Computed values

PET-OMAD-S (machine-learned potential) gives Ga2Cu3Y [P63/mmc] a lowest zone-centre optic mode frequency (negative when imaginary) of 48.11 1/cm.